First-principles data

We ran r2SCAN on Lu2ThS3 in P-3m1 and found that its average volume per atom is 20.7 Å³/atom.
We ran r2SCAN on Ta2NiIr in I4/mmm and found that its ρλ product along the least favorable axis is 8.06 ×10⁻¹⁶ Ω m².